orthorhombic HfSnO$_{4}$(100) surface [Cmmm], 6.7 Å slab
functional: HSE06@PBE
calculated band gap E$_{g}$: 3.51 eV

Al4GeO8 [C2/m], (001) surface, 22.7 Å film
functional: MACE-MPA-0 (machine-learned potential)
γ$_{surf}$: 1.27 J/m²

monoclinic GaAlB$_{2}$N$_{4}$(010) surface [Cm], 5.7 Å slab
functional: GGA-PBEsol
EA: 2.94 eV

hexagonal close-packed lead(0001) surface, 14.6 Å slab
functional: GGA-PBE
work function φ: 3.81 eV
experiment: Pb (Fm-3m): work function 4.15 eV (photoelectric)

cubic GeC$_{7}$ [P$\bar{4}$3m]
functional: LDA
a: 3.818 Å

rock-salt PbTe [Fm-3m], (001) surface, 19.3 Å film
functional: HSE06@PBE
EA: 3.49 eV
experiment: PbTe (cubic, Fm-3m): electron affinity 4.6 eV (298 K)

hexagonal InAl$_{3}$C$_{3}$ [P$\bar{6}$m2], Sn on the In site ($\mathrm{Sn_{In}}$), substituted fraction x = 1/4
functional: GGA-PBEsol
N(E) within ~0.4 eV of E$_{F}$: 0.275 states/eV per atom

monoclinic In$_{4}$Al$_{2}$As$_{5}$N [Cm]
functional: PET-MAD-S 1.6 (machine-learned potential)
isotropic shear modulus μ (Hill approximation): 30.48 GPa
E$_{Hill}$: 79.30 GPa
largest normal-mode wavenumber at the simulation cell's Brillouin-zone center: 647.4 cm-1
mixing enthalpy with respect to Cmc21 In$_{2}$AlN$_{3}$ and Cmc21 In$_{2}$AlAs$_{3}$: 71.56 meV atom⁻¹
Poisson's ratio (Voigt–Reuss–Hill average): 0.301
longitudinal sound velocity v$_{l}$ (polycrystalline): 4.524 km/s

Pt [Fm-3m], neutral Pt vacancy, 27-atom cell, from the pure elements
functional: GGA-PBEsol
formation energy: 0.91 eV
experiment: Pt (fcc, Fm-3m): vacancy formation energy 1.51 eV

GeBiSbTe4 [R3m], sheet, 1 layer
functional: LDA
remark: doubtful: it includes the strain energy of another functional's geometry
cleaving energy: 0.28 J/m²

trigonal In$_{3}$As$_{2}$Sb(11$\bar{2}$0) surface [P3m1], 8.8 Å slab
functional: PET-OMat-S (machine-learned potential)
γ$_{surf}$: 0.38 J/m²

trigonal Ti$_{3}$CN$_{2}$ [P$\bar{3}$m1], neutral Ti vacancy ($\mathrm{V_{Ti}}$) (next to 3 C and 3 N), simulation box of 24 atoms
functional: r²SCAN
N(E) within ~0.4 eV of E$_{F}$: 0.230 states/eV per atom

MoSSe [C2/m], sheet, 1 layer
functional: r²SCAN+rVV10
EA: 3.99 eV

orthorhombic aluminum niobate [Cmc2$_{1}$]
functional: SevenNet-l3i5 (machine-learned potential)
atomic volume: 12.5 Å³/atom

cubic Ge$_{7}$C [P$\bar{4}$3m], neutral native C interstitial ($\mathrm{C_{i}}$), simulation box of 32 atoms
functional: MS2
N(E) within ~0.4 eV of E$_{F}$: 0.209 states/eV per atom

rhombohedral InGa$_{2}$Al$_{2}$P$_{5}$(11$\bar{2}$0) surface [R3m], 7.8 Å slab
functional: GGA-PBEsol
EA: 4.27 eV